1. clean Mo(110), Mo atom (in ClMoO; bonded to O and Cl, and to 3 Mo of the surface) of reacted MoOCl4 (split into ClMoO (on Mo) and 3 × Cl (on Mo)), 0.89 nm⁻² coverage: RPBE ΔSCF on r²SCAN+rVV10 geometries (remark: its lab check passed, but had no case like this; other products may be lower; less sure for a transition metal in a compound) Mo 3d5/2 XPS peak position on a Fermi-referenced binding-energy scale calibrated with one measured line 227.49 eV, ΔBE(Mo 3d5/2) vs. the substrate peak -0.41 eV